Relaxed structures from a DFT study of Ni(tmeda)Cl2 adsorbed on Al/Ni-terminated NiAl(110) precovered with 5.5 C2H5 per nm²

They can include metastable forms and reference structures, such as a clean host or a free molecule. Learned potentials proposed many of the starting structures, and made any amorphous part.

A slab (Al56C24Cl2H61N2Ni57, net moment 0.8 μB), relaxed in rev-vdW-DF2 with the first 56 atoms held:
202
Lattice="14.112 0 0 -4.704 11.6418 0 0 0 30" pbc="T T F"
Ni 0 0 6
Ni 7.056 0 6
Al 4.704 0.832 6
Al 11.76 0.832 6
Ni 2.352 1.663 6
Ni 9.408 1.663 6
Al 0 2.495 6
Al 7.056 2.495 6
Ni 4.704 3.326 6
Ni 11.76 3.326 6
Al 2.352 4.158 6
Al 9.408 4.158 6
Ni 0 4.989 6
Ni 7.056 4.989 6
Al -2.352 5.821 6
Al 4.704 5.821 6
Ni 2.352 6.652 6
Ni 9.408 6.652 6
Al 0 7.484 6
Al 7.056 7.484 6
Ni -2.352 8.316 6
Ni 4.704 8.316 6
Al 2.352 9.147 6
Al 9.408 9.147 6
Ni 0 9.979 6
Ni 7.056 9.979 6
Al -2.352 10.81 6
Al 4.704 10.81 6
Ni 3.528 0 8.037
Ni 10.584 0 8.037
Al 1.176 0.832 8.037
Al 8.232 0.832 8.037
Ni 5.88 1.663 8.037
Ni 12.936 1.663 8.037
Al 3.528 2.495 8.037
Al 10.584 2.495 8.037
Ni 1.176 3.326 8.037
Ni 8.232 3.326 8.037
Al -1.176 4.158 8.037
Al 5.88 4.158 8.037
Ni 3.528 4.989 8.037
Ni 10.584 4.989 8.037
Al 1.176 5.821 8.037
Al 8.232 5.821 8.037
Ni -1.176 6.652 8.037
Ni 5.88 6.652 8.037
Al 3.528 7.484 8.037
Al 10.584 7.484 8.037
Ni 1.176 8.316 8.037
Ni 8.232 8.316 8.037
Al -1.176 9.147 8.037
Al 5.88 9.147 8.037
Ni -3.528 9.979 8.037
Ni 3.528 9.979 8.037
Al 1.176 10.81 8.037
Al 8.232 10.81 8.037
Al 4.704 0.804 10.028
Al 0.012 2.481 10.005
Al 7.055 2.474 9.998
Ni 11.733 3.334 9.999
Ni 0.034 4.989 10.048
Ni 7.103 4.988 10.036
Al 0.006 7.447 10.024
Al 7.063 7.44 10.011
Al 2.417 9.146 10.004
Al 9.442 9.124 10.017
Ni 0.002 9.936 10.016
Ni 7.105 9.982 10.024
Ni 7.158 0.011 10.057
Al 11.757 0.801 10.055
Ni 9.388 1.606 10.076
Ni 4.656 3.287 10.064
Al 9.433 4.148 10.065
Al 2.379 4.151 10.084
Al 4.716 5.775 10.1
Al 11.765 5.799 10.108
Ni 4.699 8.233 10.065
Al -2.34 10.781 10.07
Al 4.734 10.773 10.089
Ni 0.03 0.011 10.178
Ni 2.342 1.612 10.155
Ni 2.384 6.626 10.167
Ni 9.436 6.623 10.186
Ni -2.339 8.264 10.189
Ni 1.233 8.323 11.811
Ni 5.924 1.626 11.896
Ni 12.961 1.712 11.889
Ni 8.217 3.215 11.886
Ni 1.167 3.274 11.915
Ni 8.223 8.287 11.85
Ni -3.578 9.958 11.926
Al 1.234 10.805 11.948
Al 5.918 4.078 12.01
Ni 5.954 6.607 12.016
Ni -1.108 6.664 12.018
Al 5.928 9.103 11.983
Ni 3.556 9.944 12.037
Ni -1.117 11.619 11.972
Ni 5.856 11.605 12.047
Al 10.592 2.462 12.052
Al -1.169 4.098 12.051
Ni 3.554 4.963 12.133
Ni 10.608 4.902 12.171
Al 1.166 5.737 12.23
Al 8.245 5.688 12.236
Al 3.61 7.474 12.244
Al -1.084 9.158 12.181
Al 8.207 10.785 12.222
Al 3.543 2.455 12.253
Al 10.633 7.417 12.296
Al 1.16 0.843 12.486
Al 8.245 0.801 12.581
H -0.88 6.91 13.838
H -1.068 11.374 13.819
C 0.098 6.335 13.939
H 6.178 6.646 13.918
H -3.807 9.526 13.855
H 3.193 9.754 13.891
C -1.029 10.249 13.949
H 6.207 11.585 13.926
C 7.189 6.149 13.992
C 10.196 8.418 14.044
C 3.344 8.636 13.979
C 7.314 11.349 14.017
C 10.596 4.957 14.204
H 9.109 8.337 14.214
H 12.443 0.682 14.301
H 2.361 8.301 14.347
H 0.758 7.113 14.356
H -1.992 10.053 14.431
C 1.098 0.671 14.54
Cl 4.266 2.173 14.54
Cl 3.406 5.21 14.498
H 9.716 5.54 14.521
H 11.463 5.559 14.502
H 7.796 6.946 14.453
H 1.097 10.231 14.543
C 7.869 0.982 14.602
H 6.27 4.252 14.632
H -0.781 4.431 14.589
H 6.882 0.502 14.72
H 9.728 3.02 14.733
H 7.684 2.058 14.763
H 11.5 3.031 14.763
H 5.345 8.942 14.778
H -4.189 11.406 14.758
H 2.124 0.461 14.868
H -0.393 2.242 14.919
H 7.247 9.321 14.888
C 10.605 3.64 14.978
C 7.046 4.965 14.959
C -0.125 5.229 14.969
C 4.416 8.422 15.046
C 0.101 9.995 14.953
H 7.98 4.394 15.059
H 0.827 4.747 15.226
H 4.657 7.357 15.162
H -2.105 7.965 15.239
C 7.466 10.359 15.182
C 0.556 1.86 15.326
H 1.274 2.696 15.299
H 0.131 8.94 15.269
C -3.19 8.102 15.365
H 4.354 11.01 15.485
C 8.853 0.437 15.635
H 9.822 0.958 15.599
H 8.499 10.363 15.561
H 10.53 7.173 15.803
H -0.591 5.616 15.896
H -0.023 10.61 15.864
H 6.752 5.31 15.967
H 4.096 8.813 16.031
H 6.804 10.617 16.027
Ni 3.836 3.7 16.139
H 10.588 3.815 16.073
H -3.336 8.908 16.108
H 0.376 1.606 16.39
H 5.696 1.161 16.528
H 2.354 6.485 16.607
H 8.468 0.549 16.668
H 3.323 0.75 16.692
H 4.703 6.555 17.01
H 6.429 2.54 17.375
H 1.35 5.232 17.379
C 5.678 1.742 17.456
C 2.233 5.869 17.506
N 4.339 2.34 17.642
C 3.325 1.262 17.661
N 3.429 5.021 17.685
H 2.325 1.684 17.822
C 4.599 5.904 17.883
H 5.518 5.315 17.982
H 5.931 1.08 18.308
H 2.09 6.525 18.387
H 3.552 0.534 18.465
H 2.234 3.688 18.768
H 4.463 6.529 18.789
C 4.305 3.089 18.919
C 3.227 4.152 18.866
H 5.291 3.553 19.066
H 4.138 2.405 19.773
H 3.227 4.752 19.799

A slab (Al56C24Cl2H61N2Ni57, net moment 0.9 μB), relaxed in rev-vdW-DF2 with the first 56 atoms held:
202
Lattice="14.112 0 0 -4.704 11.6418 0 0 0 30" pbc="T T F"
Ni 0 0 6
Ni 7.056 0 6
Al 4.704 0.832 6
Al 11.76 0.832 6
Ni 2.352 1.663 6
Ni 9.408 1.663 6
Al 0 2.495 6
Al 7.056 2.495 6
Ni 4.704 3.326 6
Ni 11.76 3.326 6
Al 2.352 4.158 6
Al 9.408 4.158 6
Ni 0 4.989 6
Ni 7.056 4.989 6
Al -2.352 5.821 6
Al 4.704 5.821 6
Ni 2.352 6.652 6
Ni 9.408 6.652 6
Al 0 7.484 6
Al 7.056 7.484 6
Ni -2.352 8.316 6
Ni 4.704 8.316 6
Al 2.352 9.147 6
Al 9.408 9.147 6
Ni 0 9.979 6
Ni 7.056 9.979 6
Al -2.352 10.81 6
Al 4.704 10.81 6
Ni 3.528 0 8.037
Ni 10.584 0 8.037
Al 1.176 0.832 8.037
Al 8.232 0.832 8.037
Ni 5.88 1.663 8.037
Ni 12.936 1.663 8.037
Al 3.528 2.495 8.037
Al 10.584 2.495 8.037
Ni 1.176 3.326 8.037
Ni 8.232 3.326 8.037
Al -1.176 4.158 8.037
Al 5.88 4.158 8.037
Ni 3.528 4.989 8.037
Ni 10.584 4.989 8.037
Al 1.176 5.821 8.037
Al 8.232 5.821 8.037
Ni -1.176 6.652 8.037
Ni 5.88 6.652 8.037
Al 3.528 7.484 8.037
Al 10.584 7.484 8.037
Ni 1.176 8.316 8.037
Ni 8.232 8.316 8.037
Al -1.176 9.147 8.037
Al 5.88 9.147 8.037
Ni -3.528 9.979 8.037
Ni 3.528 9.979 8.037
Al 1.176 10.81 8.037
Al 8.232 10.81 8.037
Ni 2.352 1.626 10.009
Al 0.03 2.47 10.017
Al 7.055 2.454 10.027
Al 9.429 4.16 10.024
Al 11.76 5.791 10.044
Al 0.008 7.458 10.018
Al 2.368 9.101 10.04
Al 9.409 9.114 10.021
Ni -0.028 9.939 10.047
Ni 7.065 9.994 10.039
Al -2.319 10.781 10.039
Ni 2.401 11.617 10.023
Al 4.753 0.815 10.051
Al 11.751 0.805 10.097
Ni 9.434 1.651 10.144
Ni 4.759 3.298 10.101
Ni 11.759 3.255 10.054
Al 2.385 4.116 10.091
Ni 0.086 4.983 10.053
Ni 7.055 4.992 10.124
Al 4.696 5.787 10.07
Al 7.115 7.505 10.053
Ni -2.343 8.294 10.111
Ni 4.691 8.296 10.056
Al 4.737 10.802 10.08
Ni -4.683 11.617 10.068
Ni 2.344 6.587 10.188
Ni 9.425 6.65 10.201
Ni 8.196 3.345 11.85
Al -1.144 4.167 11.949
Ni -1.12 6.644 11.911
Ni 5.938 6.72 11.888
Ni 1.111 8.25 11.905
Ni -3.478 9.905 11.881
Ni -1.115 11.6 11.935
Ni 13.025 1.619 11.954
Ni 1.2 3.241 11.995
Ni 3.501 4.921 12.047
Ni 10.586 4.92 11.978
Ni 3.547 9.956 11.971
Al 1.192 10.758 12
Al 1.27 0.733 12.13
Al 8.229 0.766 12.134
Ni 6.008 1.625 12.094
Al 3.578 2.383 12.062
Ni 8.366 8.416 12.108
Al 5.925 9.125 12.061
Al 8.214 10.784 12.072
Al 10.67 2.445 12.215
Al 5.846 4.146 12.228
Al 3.552 7.447 12.192
Ni 5.864 11.616 12.235
Al 8.213 5.863 12.284
Al 10.658 7.39 12.296
Al 1.156 5.712 12.51
Al -1.127 9.117 12.494
C 0.501 1.8 13.77
H 10.358 4.731 13.793
H 3.753 5.157 13.824
H -0.612 1.814 13.903
H 0.775 2.889 13.856
C 10.575 3.628 13.916
C 4.824 4.771 13.949
H 3.39 9.508 13.918
C 8.69 9.568 13.906
C 7.072 1.494 13.959
C 3.122 8.417 13.965
H 8.517 10.673 14.037
H 2.025 8.442 14.103
H 9.765 9.498 14.146
H 8.155 1.276 14.151
H 7.033 2.555 14.248
C 10.654 0.24 14.273
H 5.352 5.684 14.26
H 9.628 3.308 14.385
C -1.28 9.861 14.426
H -1.116 10.954 14.354
H 11.718 0.152 14.549
H 10.401 1.286 14.501
H -1.468 4.013 14.533
C 0.747 5.909 14.533
Cl 7.986 5.488 14.644
H -0.34 6.102 14.593
Cl 10.959 7.09 14.666
H 6.862 8.656 14.746
H -2.343 9.745 14.698
H 1.715 11.193 14.718
H 1.219 6.865 14.798
C 6.292 0.622 14.947
H 5.215 0.83 14.907
H 4.21 2.869 14.861
C 11.716 3.571 14.935
C 1.109 1.112 15.012
H 2.208 1.192 15.007
C 7.885 8.921 15.042
H 0.869 0.039 15.055
C 4.759 3.788 15.123
H 4.871 7.734 15.115
H 5.332 9.938 15.08
H 4.042 11.138 15.07
C 3.778 7.821 15.22
C 5.124 11.005 15.21
H 11.949 2.544 15.26
H 0.683 9.398 15.285
H 5.765 3.484 15.447
H 2.159 4.439 15.371
H 3.395 6.808 15.418
H 8.37 7.986 15.359
H 0.463 3.982 15.547
C -0.385 9.269 15.513
C 1.151 4.841 15.552
H -0.555 8.189 15.627
H 11.46 4.17 15.833
H 0.739 1.581 15.943
H 7.827 9.592 15.92
H 6.637 0.775 15.989
H 4.256 4.237 15.999
H 3.572 8.437 16.115
Ni 9.576 6.068 16.201
H 7.99 3.337 16.337
H 5.346 11.253 16.268
H -0.561 9.749 16.496
H 1.142 5.245 16.582
H -1.565 6.678 16.823
H -2.897 8.688 16.815
H 9.617 3.068 17.016
H 6.695 5.235 16.992
C 8.605 3.433 17.24
N 8.668 4.856 17.636
C 10.69 8.364 17.721
H 9.66 8.741 17.686
H -2.03 5.294 17.832
C -2.047 6.389 17.764
N 10.671 6.886 17.772
C 7.295 5.339 17.903
H 8.164 2.818 18.048
H 7.312 6.401 18.181
H -1.48 6.816 18.614
H -2.904 8.778 18.609
H 10.385 4.338 18.717
H 6.829 4.753 18.72
C 9.515 4.999 18.841
C 9.969 6.439 18.995
H 9.101 7.097 19.143
H 8.973 4.664 19.748
H 10.619 6.547 19.886

A slab (Al56C24Cl2H61N2Ni57, net moment 0.8 μB), relaxed in rev-vdW-DF2 with the first 56 atoms held:
202
Lattice="14.112 0 0 -4.704 11.6418 0 0 0 30" pbc="T T F"
Ni 0 0 6
Ni 7.056 0 6
Al 4.704 0.832 6
Al 11.76 0.832 6
Ni 2.352 1.663 6
Ni 9.408 1.663 6
Al 0 2.495 6
Al 7.056 2.495 6
Ni 4.704 3.326 6
Ni 11.76 3.326 6
Al 2.352 4.158 6
Al 9.408 4.158 6
Ni 0 4.989 6
Ni 7.056 4.989 6
Al -2.352 5.821 6
Al 4.704 5.821 6
Ni 2.352 6.652 6
Ni 9.408 6.652 6
Al 0 7.484 6
Al 7.056 7.484 6
Ni -2.352 8.316 6
Ni 4.704 8.316 6
Al 2.352 9.147 6
Al 9.408 9.147 6
Ni 0 9.979 6
Ni 7.056 9.979 6
Al -2.352 10.81 6
Al 4.704 10.81 6
Ni 3.528 0 8.037
Ni 10.584 0 8.037
Al 1.176 0.832 8.037
Al 8.232 0.832 8.037
Ni 5.88 1.663 8.037
Ni 12.936 1.663 8.037
Al 3.528 2.495 8.037
Al 10.584 2.495 8.037
Ni 1.176 3.326 8.037
Ni 8.232 3.326 8.037
Al -1.176 4.158 8.037
Al 5.88 4.158 8.037
Ni 3.528 4.989 8.037
Ni 10.584 4.989 8.037
Al 1.176 5.821 8.037
Al 8.232 5.821 8.037
Ni -1.176 6.652 8.037
Ni 5.88 6.652 8.037
Al 3.528 7.484 8.037
Al 10.584 7.484 8.037
Ni 1.176 8.316 8.037
Ni 8.232 8.316 8.037
Al -1.176 9.147 8.037
Al 5.88 9.147 8.037
Ni -3.528 9.979 8.037
Ni 3.528 9.979 8.037
Al 1.176 10.81 8.037
Al 8.232 10.81 8.037
Al 4.717 0.793 10.039
Ni 9.393 1.623 10.032
Al 0.033 2.453 10.027
Al 7.062 2.473 9.989
Ni 11.747 3.304 10.017
Ni 7.11 4.983 10.042
Al 0.014 7.439 10.025
Al 7.067 7.44 10.011
Al 2.413 9.14 10.009
Al 9.442 9.106 10.025
Ni 0 9.934 10.024
Ni 7.113 9.987 10.046
Al 4.721 10.759 10.049
Ni 7.157 0.006 10.053
Al 11.767 0.805 10.071
Ni 2.381 1.617 10.126
Ni 4.681 3.291 10.051
Al 2.388 4.138 10.108
Al 9.448 4.141 10.069
Ni 0.069 4.973 10.079
Al -2.338 5.798 10.097
Al 4.72 5.773 10.099
Ni 4.705 8.231 10.061
Al -2.339 10.767 10.065
Ni 9.393 11.601 10.144
Ni 2.389 6.622 10.175
Ni 9.437 6.608 10.187
Ni -2.333 8.271 10.19
Ni 1.229 8.323 11.826
Ni 5.968 1.617 11.896
Ni 8.226 3.192 11.882
Ni 8.216 8.273 11.861
Ni 12.929 1.681 11.962
Ni 1.218 3.262 11.981
Al -1.189 4.133 11.98
Al 5.938 4.068 12.016
Ni 5.96 6.603 12.006
Ni -1.081 6.666 12.024
Al 5.927 9.108 11.99
Ni -3.592 9.952 11.955
Ni 3.564 9.96 12.032
Al 1.238 10.804 11.961
Ni -1.132 11.612 12.003
Ni 5.802 11.59 11.953
Al 10.581 2.417 12.083
Ni 3.589 4.968 12.146
Al 1.191 0.763 12.15
Al 3.619 2.443 12.232
Ni 10.616 4.876 12.181
Al 1.196 5.741 12.25
Al 8.258 5.668 12.244
Al 3.615 7.488 12.247
Al -1.082 9.162 12.203
Al 10.654 7.396 12.265
Al 8.175 10.765 12.395
Al 8.256 0.794 12.647
C 0.508 1.85 13.803
H -3.825 9.545 13.823
H -0.597 2.008 13.894
H 0.918 2.891 13.912
H 6.213 6.611 13.913
H -0.838 6.821 13.881
H 3.205 9.777 13.904
H -1.151 11.447 13.855
C 7.226 6.121 14.006
C 0.14 6.253 13.987
C 10.201 8.425 13.988
C 3.405 8.669 13.987
C -1.079 10.319 13.96
C 10.618 4.937 14.212
H 9.117 8.329 14.163
H 6.411 11.156 14.195
C 7.508 11.056 14.347
H 0.791 7.021 14.437
H 2.451 8.293 14.393
H -2.038 10.093 14.44
Cl 3.455 5.269 14.504
H 9.741 5.524 14.526
H 11.488 5.541 14.499
H 7.822 6.922 14.473
H 1.053 10.305 14.528
H 12.521 0.431 14.636
Cl 4.254 2.211 14.575
H 6.342 4.197 14.618
H -0.772 4.34 14.57
C 7.904 0.982 14.665
H 5.43 9.059 14.696
H 6.92 0.5 14.806
H 7.716 2.06 14.808
H 9.748 3.01 14.774
H 11.516 3.012 14.794
C 0.064 10.052 14.946
H 0.615 0.011 15.004
C 0.963 1.053 15.041
C 10.626 3.631 15.004
C 7.074 4.941 14.975
C -0.097 5.111 14.979
C 4.535 8.495 15.002
H 2.057 1.041 15.11
H 8.022 4.405 15.126
H 4.831 7.442 15.1
H 0.849 4.609 15.233
H -2.09 7.957 15.161
H 0.108 8.989 15.233
C -3.173 8.101 15.3
H 7.468 9.06 15.283
C 7.75 10.098 15.517
H 9.897 0.933 15.582
H 4.36 11.02 15.599
C 8.908 0.462 15.691
H 10.545 7.172 15.737
H 8.807 10.08 15.822
H -0.565 5.471 15.915
H -0.049 10.644 15.874
H 0.568 1.506 15.971
H 6.716 5.283 15.964
H 4.247 8.867 16.003
H 10.617 3.821 16.097
H -3.304 8.901 16.052
Ni 3.881 3.774 16.16
H 7.16 10.401 16.402
H 5.782 1.27 16.564
H 2.337 6.522 16.596
H 8.573 0.652 16.73
H 3.458 0.797 16.829
H 4.689 6.672 16.952
H 6.518 2.677 17.359
H 1.386 5.254 17.407
C 5.782 1.871 17.48
C 2.248 5.923 17.511
N 4.439 2.454 17.689
N 3.474 5.122 17.693
C 3.446 1.361 17.769
C 4.616 6.049 17.847
H 2.438 1.77 17.909
H 5.555 5.495 17.957
H 6.069 1.232 18.338
H 2.091 6.594 18.379
H 3.688 0.68 18.609
H 4.469 6.699 18.733
H 2.342 3.789 18.842
C 4.43 3.24 18.943
C 3.327 4.277 18.899
H 5.409 3.73 19.042
H 4.308 2.578 19.823
H 3.341 4.899 19.817

A slab (Al56C24Cl2H61N2Ni57), relaxed in rev-vdW-DF2 with the first 56 atoms held:
202
Lattice="14.112 0 0 -4.704 11.6418 0 0 0 30" pbc="T T F"
Ni 0 0 6
Ni 7.056 0 6
Al 4.704 0.832 6
Al 11.76 0.832 6
Ni 2.352 1.663 6
Ni 9.408 1.663 6
Al 0 2.495 6
Al 7.056 2.495 6
Ni 4.704 3.326 6
Ni 11.76 3.326 6
Al 2.352 4.158 6
Al 9.408 4.158 6
Ni 0 4.989 6
Ni 7.056 4.989 6
Al -2.352 5.821 6
Al 4.704 5.821 6
Ni 2.352 6.652 6
Ni 9.408 6.652 6
Al 0 7.484 6
Al 7.056 7.484 6
Ni -2.352 8.316 6
Ni 4.704 8.316 6
Al 2.352 9.147 6
Al 9.408 9.147 6
Ni 0 9.979 6
Ni 7.056 9.979 6
Al -2.352 10.81 6
Al 4.704 10.81 6
Ni 3.528 0 8.037
Ni 10.584 0 8.037
Al 1.176 0.832 8.037
Al 8.232 0.832 8.037
Ni 5.88 1.663 8.037
Ni 12.936 1.663 8.037
Al 3.528 2.495 8.037
Al 10.584 2.495 8.037
Ni 1.176 3.326 8.037
Ni 8.232 3.326 8.037
Al -1.176 4.158 8.037
Al 5.88 4.158 8.037
Ni 3.528 4.989 8.037
Ni 10.584 4.989 8.037
Al 1.176 5.821 8.037
Al 8.232 5.821 8.037
Ni -1.176 6.652 8.037
Ni 5.88 6.652 8.037
Al 3.528 7.484 8.037
Al 10.584 7.484 8.037
Ni 1.176 8.316 8.037
Ni 8.232 8.316 8.037
Al -1.176 9.147 8.037
Al 5.88 9.147 8.037
Ni -3.528 9.979 8.037
Ni 3.528 9.979 8.037
Al 1.176 10.81 8.037
Al 8.232 10.81 8.037
Ni 0.044 0.006 10.03
Al 2.38 4.145 10.012
Ni -0.019 4.956 9.994
Al -2.331 5.807 10.009
Al 4.748 5.779 10.008
Ni 2.412 6.653 10.034
Al 2.334 9.108 10.047
Al 9.433 9.121 9.979
Ni 7.036 9.926 10.028
Al -2.331 10.791 10.019
Al 4.743 10.796 10.02
Ni 2.334 11.603 10.027
Al 4.721 0.798 10.081
Al 11.79 0.796 10.099
Ni 2.376 1.671 10.143
Ni 9.48 1.657 10.072
Al 0.005 2.453 10.053
Al 7.084 2.479 10.07
Ni 4.7 3.254 10.101
Ni 11.768 3.283 10.146
Al 9.438 4.121 10.119
Ni 7.123 4.971 10.127
Ni 9.4 6.588 10.083
Al 7.059 7.439 10.062
Al 0.038 7.463 10.103
Ni -2.268 8.303 10.091
Ni 4.692 8.3 10.097
Ni -0.005 9.926 10.198
Ni 1.211 3.353 11.88
Ni 3.59 4.973 11.886
Ni 5.839 6.583 11.95
Ni 8.281 8.326 11.879
Ni -3.516 9.953 11.886
Ni 3.539 9.967 11.852
Ni -1.258 11.583 11.922
Al 8.265 0.768 11.983
Ni 5.939 1.634 12.017
Ni 10.662 5.091 11.958
Al 1.222 5.754 12.015
Ni -1.161 6.606 11.987
Al 10.563 7.534 12.03
Al 8.291 10.734 12.014
Ni 5.932 11.526 12.026
Ni 12.975 1.625 12.073
Ni 8.256 3.254 12.062
Al -1.124 4.136 12.11
Al 5.912 4.11 12.118
Ni 1.249 8.272 12.064
Al 5.927 9.041 12.23
Al 1.206 10.779 12.197
Al 1.186 0.763 12.26
Al 10.625 2.386 12.254
Al 3.553 7.39 12.284
Al 3.538 2.515 12.435
Al 8.246 5.82 12.443
Al -1.193 9.092 12.486
C -1.825 5.315 13.754
C 5.558 0.196 13.94
H 5.757 1.308 13.882
H 13.18 1.695 13.929
H 8.617 3.359 13.897
H -1.462 6.373 13.876
H 5.801 11.293 13.894
C 0.15 1.353 13.986
C 9.663 2.924 13.999
H 11.198 5.404 13.975
C 2.499 7.939 14.025
H 1.477 8.417 13.969
C 5.602 10.179 13.952
H 4.483 0.154 14.185
H 4.539 10.144 14.244
H 0.661 2.258 14.343
H 10.219 3.791 14.383
C 7.859 6.269 14.421
H 6.824 6.661 14.358
H 3.115 8.759 14.426
C 3.362 2.702 14.488
H 2.448 3.315 14.586
H 8.485 7.156 14.632
C -1.303 9.016 14.552
H 1.729 6.004 14.737
H -3.473 9.264 14.684
H 9.154 10.96 14.713
H 8.952 1.01 14.8
H -0.09 4.419 14.768
H 4.741 4.365 14.838
H 7.523 9.524 14.815
H 3.123 1.714 14.92
C -1.183 4.5 14.897
H -0.527 8.319 14.921
H -1.009 10.021 14.897
H 2.742 11.237 14.902
H 12.528 3.477 14.965
H -2.941 7.601 14.967
C 0.202 0.258 15.061
C 9.579 1.863 15.1
C 2.428 6.8 15.052
C -2.673 8.659 15.136
C 6.466 9.635 15.104
C 1.669 11.311 15.133
H 5.428 2.784 15.24
H 3.408 6.318 15.195
H 1.244 0.018 15.329
C 4.498 3.374 15.259
H 10.575 1.471 15.361
H 7.366 4.351 15.371
H 6.12 8.636 15.409
H 1.33 10.304 15.42
C 7.948 5.266 15.57
H 8.982 4.963 15.788
H -1.393 4.968 15.873
H 6.267 0.324 16.016
H 13.78 0.572 15.975
H 9.152 2.288 16.025
H 2.089 7.18 16.034
H 6.421 10.298 15.986
H -2.72 8.823 16.229
H 4.246 3.531 16.325
H 1.163 3.625 16.549
H 7.547 5.706 16.501
H -0.051 6.665 16.959
H -1.76 7.045 17.298
H 0.772 2.111 17.407
C 1.292 3.07 17.485
H 2.37 2.912 17.668
H 1.613 5.51 17.681
C -0.747 7.049 17.714
Cl 12.395 2.266 17.934
Cl 10.849 4.904 17.999
H -0.454 8.08 17.987
Ni -1.214 4.323 18.376
N 0.708 3.853 18.605
C 1.452 5.139 18.703
N -0.737 6.18 18.92
H 2.448 4.977 19.155
C 0.631 6.116 19.504
H -2.652 6.859 19.495
H 1.093 7.119 19.517
H 0.274 2.14 19.741
C 0.85 3.064 19.855
C -1.652 6.769 19.931
H 1.916 2.834 20.034
H -1.273 7.76 20.237
H 0.532 5.781 20.546
H 0.448 3.625 20.708
H -1.704 6.105 20.802
